First-principles data

Within r²SCAN, Pca2₁ ZrO₂ with Ca on 6.25% and Mo on 6.25% of the cation sites (cell and ions relaxed to zero stress, single Zr₂₈Ca₂Mo₂O₆₄ SQS cell, single-domain state, 1 along the long axis, 3 along P measured from the fluorite phase) (remark: not checked against measurements) is found to have a d33,f (clamped film, along c) of -6.85 pm/V.